DFT results

Zr3Cd on a SiO2 substrate by DFT-r2SCAN (remark: a learned potential made the glass) -> effective gate work function φm,eff 3.62 eV, work function Φ of the detached electrode 3.64 eV, unrelaxed work of separation 1.39 J m-2
Zr3N [R-3c] by DFT-r2SCAN -> shear modulus 69 GPa, Young modulus 179 GPa
I4/mmm CaO2(001) on Pnma SrZnO2(101) by r2SCAN+rVV10 with HSE06 band edges -> hole barrier from the film into the substrate -0.0189 eV, electron barrier from the substrate into the film 1.24 eV
P63mc ZnO(10-10) on P41212 SiO2(001) by r2SCAN+rVV10 -> shortest distance across the interface 1.64 Å, interface dipole -3.95 eV
Ag(111) (Fm-3m) on a HoN(100) (Fm-3m) substrate by r2SCAN+rVV10 -> shortest distance across the interface 2.47 Å, interface dipole 1.56 eV
I4/mcm TlInSe2(100) on P63mc CdS(10-10) by r2SCAN+rVV10 -> interfacial work of separation 0.356 J m-2, shortest distance across the interface 2.72 Å, interface dipole -0.218 eV
Ag(001)/HfO2(111) (baddeleyite structure) by r2SCAN+rVV10 -> interlayer distance at the interface 2.04 Å
Nb3Pt(111) (Pm-3n) on a HfO2(101) (P4_2/nmc) substrate, fit 2 by r2SCAN+rVV10 -> shortest distance across the interface 1.99 Å, interface dipole -0.424 eV
Mo0.5W0.5S2/PtSe2 van der Waals heterostructure by r2SCAN+rVV10 with HSE06 band edges -> electron barrier from the bottom layer into the top layer 0.142 eV
Fm-3m Ag(111) on Fd-3m YRh2(111) by r2SCAN+rVV10 -> interfacial work of separation 2.46 J m-2, shortest distance across the interface 2.75 Å, contact potential 0.803 eV
SrTiN2(001) (P4/nmm) deposited on ZnSe(100) (F-43m), fit 2 by r2SCAN+rVV10 with HSE06 band edges -> hole barrier from the film into the substrate 0.247 eV, electron barrier from the substrate into the film -0.178 eV
Ba2MgWO6(100) (Fm-3m) deposited on BaZrN2(001) (P4/nmm) by r2SCAN+rVV10 with HSE06 band edges -> hole barrier from the film into the substrate -1.76 eV, electron barrier from the substrate into the film 0.542 eV
Sb2S3(100) (Pnma) deposited on BaWO4(001) (I4_1/a) by r2SCAN+rVV10 with HSE06 band edges -> hole barrier from the film into the substrate 2.44 eV, electron barrier from the substrate into the film -1.99 eV
Fm-3m TaC(100) on P63/mmc BaAgSb(10-10) by r2SCAN+rVV10 (remark: this method failed a lab check: work of separation) -> interfacial work of separation 0.732 J m-2
NiGe(011) (Pnma) on an Ag3PS4(110) (Pmn2_1) substrate by r2SCAN+rVV10 (remark: this method failed a lab check: work of separation) -> interfacial work of separation 0.984 J m-2
Si2CN4(100) (Aea2) on a SrMg2Sb2(0001) (P-3m1) substrate by r2SCAN+rVV10 -> interfacial work of separation 1.07 J m-2, shortest distance across the interface 1.97 Å, interface dipole 1.36 eV